| compound | case | method | remark | result |
|---|---|---|---|---|
| rhodium–lanthanum neutral-atom pair in isolation | ΔE = E_pair − ΣE_atom, lowest electronic state identified | scalar-relativistic Hartree-Fock | not checked against measurements | interaction potential at an internuclear distance of 1.4 Å 36.62 eV; interaction potential at an internuclear distance of 1.5 Å 21.51 eV; interaction potential at an internuclear distance of 1.6 Å 12.08 eV; interaction potential at an internuclear distance of 1.8 Å 2.935 eV; interaction potential at an internuclear distance of 2 Å 0.225 eV |
| manganese–lanthanum neutral-atom pair in isolation | ΔE = E_pair − ΣE_atom, lowest electronic state identified | scalar-relativistic ωB97M-V | not checked against measurements | interaction potential at an internuclear distance of 0.7 Å 649.0 eV; interaction potential at an internuclear distance of 0.8 Å 389.3 eV; interaction potential at an internuclear distance of 0.9 Å 231.4 eV; interaction potential at an internuclear distance of 1 Å 138.4 eV; interaction potential at an internuclear distance of 1.1 Å 83.83 eV; interaction potential at an internuclear distance of 1.2 Å 50.98 eV |
| rubidium–ruthenium neutral-atom pair in isolation | ΔE = E_pair − ΣE_atom, lowest electronic state identified | scalar-relativistic Hartree-Fock | not checked against measurements | interaction potential at an internuclear distance of 0.7 Å 802.6 eV; interaction potential at an internuclear distance of 0.8 Å 500.8 eV; interaction potential at an internuclear distance of 0.9 Å 313.7 eV; interaction potential at an internuclear distance of 1 Å 196.9 eV; interaction potential at an internuclear distance of 1.1 Å 125.9 eV; interaction potential at an internuclear distance of 1.2 Å 81.89 eV |
| an isolated pair of neutral Fe atoms | lowest electronic state found, relative to the separate atoms | scalar-relativistic Hartree-Fock | not checked against measurements | interaction potential at an internuclear distance of 2 Å 2.909 eV |
| an isolated pair of neutral W and Hg atoms | lowest electronic state found, relative to the separate atoms | scalar-relativistic Hartree-Fock | not checked against measurements; lacks spin-orbit coupling, which matters here | interaction potential at an internuclear distance of 1.2 Å 136.5 eV; interaction potential at an internuclear distance of 1.3 Å 90.84 eV; interaction potential at an internuclear distance of 1.4 Å 61.91 eV; interaction potential at an internuclear distance of 1.5 Å 42.54 eV; interaction potential at an internuclear distance of 1.6 Å 29.54 eV; interaction potential at an internuclear distance of 1.8 Å 14.46 eV |
| phosphorus–rubidium neutral-atom pair in isolation | ΔE = E_pair − ΣE_atom, lowest electronic state identified | scalar-relativistic CCSD(T) | not checked against measurements | interaction potential at an internuclear distance of 1.1 Å 80.33 eV; interaction potential at an internuclear distance of 1.2 Å 53.63 eV; interaction potential at an internuclear distance of 1.3 Å 35.73 eV; interaction potential at an internuclear distance of 1.4 Å 23.89 eV; interaction potential at an internuclear distance of 1.5 Å 16.09 eV; interaction potential at an internuclear distance of 1.6 Å 10.95 eV |
| phosphorus–sulfur neutral-atom pair in isolation | ΔE = E_pair − ΣE_atom, lowest electronic state identified | scalar-relativistic Hartree-Fock | not checked against measurements | interaction potential at an internuclear distance of 0.4 Å 1168.1 eV; interaction potential at an internuclear distance of 0.45 Å 847.6 eV; interaction potential at an internuclear distance of 0.5 Å 626.4 eV; interaction potential at an internuclear distance of 0.6 Å 364.9 eV; interaction potential at an internuclear distance of 0.7 Å 229.4 eV; interaction potential at an internuclear distance of 0.8 Å 152.5 eV |
| pair of neutral Ir atoms in vacuum | ΔE = E_pair − ΣE_atom, lowest electronic state identified | scalar-relativistic ωB97M-V | not checked against measurements; lacks spin-orbit coupling, which matters here | interaction potential at an internuclear distance of 1.8 Å 1.650 eV; interaction potential at an internuclear distance of 2 Å -1.747 eV; interaction potential at an internuclear distance of 2.2 Å -2.462 eV |
| an isolated pair of neutral Co and Xe atoms | lowest electronic state found, relative to the separate atoms | scalar-relativistic ωB97M-V | not checked against measurements | interaction potential at an internuclear distance of 0.7 Å 683.4 eV; interaction potential at an internuclear distance of 0.8 Å 421.1 eV; interaction potential at an internuclear distance of 0.9 Å 259.4 eV; interaction potential at an internuclear distance of 1 Å 160.0 eV; interaction potential at an internuclear distance of 1.1 Å 101.4 eV; interaction potential at an internuclear distance of 1.2 Å 66.58 eV |
| an isolated pair of neutral Ti and Se atoms | lowest electronic state found, relative to the separate atoms | scalar-relativistic Hartree-Fock | not checked against measurements | interaction potential at an internuclear distance of 1.2 Å 51.22 eV; interaction potential at an internuclear distance of 1.3 Å 34.37 eV; interaction potential at an internuclear distance of 1.4 Å 23.20 eV; interaction potential at an internuclear distance of 1.5 Å 14.91 eV; interaction potential at an internuclear distance of 1.6 Å 9.109 eV; interaction potential at an internuclear distance of 1.8 Å 2.419 eV |
| germanium–selenium neutral-atom pair in isolation | ΔE = E_pair − ΣE_atom, lowest electronic state identified | scalar-relativistic r²SCAN | not checked against measurements | interaction potential at an internuclear distance of 0.6 Å 972.6 eV; interaction potential at an internuclear distance of 0.7 Å 554.1 eV; interaction potential at an internuclear distance of 0.8 Å 313.3 eV; interaction potential at an internuclear distance of 0.9 Å 185.7 eV; interaction potential at an internuclear distance of 1 Å 114.4 eV; interaction potential at an internuclear distance of 1.1 Å 71.99 eV |
| manganese–tellurium neutral-atom pair in isolation | ΔE = E_pair − ΣE_atom, lowest electronic state identified | scalar-relativistic MP2 | not checked against measurements | interaction potential at an internuclear distance of 0.3 Å 8218.6 eV; interaction potential at an internuclear distance of 0.35 Å 5554.5 eV; interaction potential at an internuclear distance of 0.4 Å 3897.0 eV; interaction potential at an internuclear distance of 0.45 Å 2820.0 eV; interaction potential at an internuclear distance of 0.5 Å 2050.2 eV; interaction potential at an internuclear distance of 0.6 Å 1101.3 eV |
| sodium–technetium neutral-atom pair in isolation | ΔE = E_pair − ΣE_atom, lowest electronic state identified | scalar-relativistic CCSD(T) | not checked against measurements | interaction potential at an internuclear distance of 0.25 Å 5474.7 eV; interaction potential at an internuclear distance of 0.3 Å 3563.3 eV; interaction potential at an internuclear distance of 0.35 Å 2442.8 eV; interaction potential at an internuclear distance of 0.4 Å 1750.1 eV; interaction potential at an internuclear distance of 0.45 Å 1286.0 eV; interaction potential at an internuclear distance of 0.5 Å 944.6 eV |
| manganese–mercury neutral-atom pair in isolation | ΔE = E_pair − ΣE_atom, lowest electronic state identified | scalar-relativistic ωB97M-V | not checked against measurements | interaction potential at an internuclear distance of 2.2 Å 1.781 eV; interaction potential at an internuclear distance of 2.4 Å 0.824 eV; interaction potential at an internuclear distance of 2.6 Å 0.358 eV; interaction potential at an internuclear distance of 2.8 Å 0.131 eV |
| niobium–lutetium neutral-atom pair in isolation | ΔE = E_pair − ΣE_atom, lowest electronic state identified | scalar-relativistic Hartree-Fock | not checked against measurements | interaction potential at an internuclear distance of 0.8 Å 582.9 eV; interaction potential at an internuclear distance of 0.9 Å 354.1 eV; interaction potential at an internuclear distance of 1 Å 217.3 eV; interaction potential at an internuclear distance of 1.1 Å 136.5 eV; interaction potential at an internuclear distance of 1.2 Å 87.86 eV; interaction potential at an internuclear distance of 1.3 Å 57.69 eV |
| nitrogen–germanium neutral-atom pair in isolation | ΔE = E_pair − ΣE_atom, lowest electronic state identified | scalar-relativistic Hartree-Fock | not checked against measurements | interaction potential at an internuclear distance of 0.9 Å 58.54 eV; interaction potential at an internuclear distance of 1 Å 35.14 eV; interaction potential at an internuclear distance of 1.1 Å 20.15 eV; interaction potential at an internuclear distance of 1.2 Å 10.83 eV; interaction potential at an internuclear distance of 1.3 Å 5.274 eV; interaction potential at an internuclear distance of 1.4 Å 2.154 eV |
| nitrogen–sulfur neutral-atom pair in isolation | ΔE = E_pair − ΣE_atom, lowest electronic state identified | scalar-relativistic PBE0 | not checked against measurements | interaction potential at an internuclear distance of 0.35 Å 785.5 eV; interaction potential at an internuclear distance of 0.4 Å 557.5 eV; interaction potential at an internuclear distance of 0.45 Å 408.3 eV; interaction potential at an internuclear distance of 0.5 Å 307.9 eV; interaction potential at an internuclear distance of 0.6 Å 188.7 eV; interaction potential at an internuclear distance of 0.7 Å 117.6 eV |
| lead–bismuth neutral-atom pair in isolation | ΔE = E_pair − ΣE_atom, lowest electronic state identified | scalar-relativistic MP2 | not checked against measurements; lacks spin-orbit coupling, which matters here | interaction potential at an internuclear distance of 1.2 Å 187.7 eV; interaction potential at an internuclear distance of 1.3 Å 121.6 eV; interaction potential at an internuclear distance of 1.4 Å 79.19 eV; interaction potential at an internuclear distance of 1.5 Å 51.62 eV; interaction potential at an internuclear distance of 1.6 Å 33.49 eV; interaction potential at an internuclear distance of 1.8 Å 13.36 eV |
| nickel–selenium neutral-atom pair in isolation | ΔE = E_pair − ΣE_atom, lowest electronic state identified | scalar-relativistic CCSD(T) | not checked against measurements; less sure, as one determinant describes the pair poorly | interaction potential at an internuclear distance of 1.8 Å -1.845 eV; interaction potential at an internuclear distance of 2 Å -2.957 eV |
| an isolated pair of neutral Zn and Xe atoms | lowest electronic state found, relative to the separate atoms | scalar-relativistic Hartree-Fock | not checked against measurements | interaction potential at an internuclear distance of 0.3 Å 9722.6 eV; interaction potential at an internuclear distance of 0.35 Å 6555.0 eV; interaction potential at an internuclear distance of 0.4 Å 4621.1 eV; interaction potential at an internuclear distance of 0.45 Å 3257.4 eV; interaction potential at an internuclear distance of 0.5 Å 2334.9 eV; interaction potential at an internuclear distance of 0.6 Å 1299.7 eV |
| an isolated pair of neutral He and Se atoms | lowest electronic state found, relative to the separate atoms | scalar-relativistic LDA | not checked against measurements | interaction potential at an internuclear distance of 1.3 Å 2.471 eV; interaction potential at an internuclear distance of 1.4 Å 1.674 eV; interaction potential at an internuclear distance of 1.5 Å 1.249 eV; interaction potential at an internuclear distance of 1.6 Å 1.040 eV; interaction potential at an internuclear distance of 1.8 Å 0.949 eV; interaction potential at an internuclear distance of 2 Å 0.470 eV |
| an isolated pair of neutral He and Si atoms | lowest electronic state found, relative to the separate atoms | scalar-relativistic Hartree-Fock | not checked against measurements | interaction potential at an internuclear distance of 1.2 Å 3.775 eV; interaction potential at an internuclear distance of 1.3 Å 2.586 eV; interaction potential at an internuclear distance of 1.4 Å 1.843 eV; interaction potential at an internuclear distance of 1.5 Å 1.357 eV; interaction potential at an internuclear distance of 1.6 Å 1.022 eV; interaction potential at an internuclear distance of 1.8 Å 0.598 eV |
| an isolated pair of neutral Cl and Hg atoms | lowest electronic state found, relative to the separate atoms | scalar-relativistic LDA | not checked against measurements | interaction potential at an internuclear distance of 2.2 Å -1.507 eV |
| lithium–manganese neutral-atom pair in isolation | ΔE = E_pair − ΣE_atom, lowest electronic state identified | scalar-relativistic r²SCAN | not checked against measurements | interaction potential at an internuclear distance of 0.7 Å 65.51 eV; interaction potential at an internuclear distance of 0.8 Å 39.81 eV; interaction potential at an internuclear distance of 0.9 Å 24.53 eV; interaction potential at an internuclear distance of 1 Å 15.72 eV; interaction potential at an internuclear distance of 1.1 Å 10.65 eV; interaction potential at an internuclear distance of 1.2 Å 7.727 eV |
| an isolated pair of neutral W and Bi atoms | lowest electronic state found, relative to the separate atoms | scalar-relativistic r²SCAN | not checked against measurements; lacks spin-orbit coupling, which matters here | interaction potential at an internuclear distance of 2 Å 2.833 eV; interaction potential at an internuclear distance of 2.2 Å -0.789 eV; interaction potential at an internuclear distance of 2.4 Å -2.069 eV |
| lithium–osmium neutral-atom pair in isolation | ΔE = E_pair − ΣE_atom, lowest electronic state identified | scalar-relativistic r²SCAN | not checked against measurements | interaction potential at an internuclear distance of 0.125 Å 9476.8 eV; interaction potential at an internuclear distance of 0.15 Å 6742.0 eV; interaction potential at an internuclear distance of 0.2 Å 3719.7 eV; interaction potential at an internuclear distance of 0.25 Å 2261.3 eV; interaction potential at an internuclear distance of 0.3 Å 1479.2 eV; interaction potential at an internuclear distance of 0.35 Å 1011.7 eV |
| an isolated pair of neutral Al and Y atoms | lowest electronic state found, relative to the separate atoms | scalar-relativistic CCSD(T) | not checked against measurements | interaction potential at an internuclear distance of 2 Å 2.258 eV; interaction potential at an internuclear distance of 2.2 Å 0.613 eV |
| copper–silver neutral-atom pair in isolation | ΔE = E_pair − ΣE_atom, lowest electronic state identified | scalar-relativistic LDA | not checked against measurements | interaction potential at an internuclear distance of 0.7 Å 604.7 eV; interaction potential at an internuclear distance of 0.8 Å 361.8 eV; interaction potential at an internuclear distance of 0.9 Å 225.2 eV; interaction potential at an internuclear distance of 1 Å 142.1 eV; interaction potential at an internuclear distance of 1.1 Å 89.63 eV; interaction potential at an internuclear distance of 1.2 Å 56.09 eV |
| tellurium–mercury neutral-atom pair in isolation | ΔE = E_pair − ΣE_atom, lowest electronic state identified | scalar-relativistic MP2 | not checked against measurements | interaction potential at an internuclear distance of 0.9 Å 561.0 eV; interaction potential at an internuclear distance of 1 Å 355.9 eV; interaction potential at an internuclear distance of 1.1 Å 226.4 eV; interaction potential at an internuclear distance of 1.2 Å 144.5 eV; interaction potential at an internuclear distance of 1.3 Å 92.73 eV; interaction potential at an internuclear distance of 1.4 Å 59.72 eV |
| iodine–tungsten neutral-atom pair in isolation | ΔE = E_pair − ΣE_atom, lowest electronic state identified | scalar-relativistic ωB97M-V | not checked against measurements; lacks spin-orbit coupling, which matters here | interaction potential at an internuclear distance of 1.2 Å 134.5 eV; interaction potential at an internuclear distance of 1.3 Å 90.44 eV; interaction potential at an internuclear distance of 1.4 Å 60.88 eV; interaction potential at an internuclear distance of 1.5 Å 39.99 eV; interaction potential at an internuclear distance of 1.6 Å 25.74 eV; interaction potential at an internuclear distance of 1.8 Å 9.462 eV |
| argon–silver neutral-atom pair in isolation | ΔE = E_pair − ΣE_atom, lowest electronic state identified | scalar-relativistic ωB97M-V | not checked against measurements | interaction potential at an internuclear distance of 0.6 Å 888.9 eV; interaction potential at an internuclear distance of 0.7 Å 531.4 eV; interaction potential at an internuclear distance of 0.8 Å 315.0 eV; interaction potential at an internuclear distance of 0.9 Å 192.6 eV; interaction potential at an internuclear distance of 1 Å 122.5 eV; interaction potential at an internuclear distance of 1.1 Å 80.38 eV |
| an isolated pair of neutral P and Tl atoms | lowest electronic state found, relative to the separate atoms | scalar-relativistic CCSD(T) | not checked against measurements | interaction potential at an internuclear distance of 0.5 Å 1760.0 eV; interaction potential at an internuclear distance of 0.6 Å 996.0 eV; interaction potential at an internuclear distance of 0.7 Å 600.8 eV; interaction potential at an internuclear distance of 0.8 Å 366.6 eV; interaction potential at an internuclear distance of 0.9 Å 225.1 eV |